Computed values

Ca2LaPtO6 [P21/c]; DFT (r2SCAN); N(E_F) including spin-orbit coupling: 0.51 per eV per atom; atomisation energy per atom including spin-orbit effects: 5.43 eV atom⁻¹